Simulation summary

compound; space group; method; formation energy from the elements [eV per atom]
YCuSSe; Cmm2; PBEsol; -1.27